Simulation summary

Within r²SCAN, boron at the gallium position (B_Ga) in GaSb-I (charge-neutral) is found to have a B–Sb interatomic distance (4 closest Sb neighbours) of 2.37 angstrom and a radial force constant k_r between B and each of its 4 nearest Sb neighbours of 4.2 eV/Å².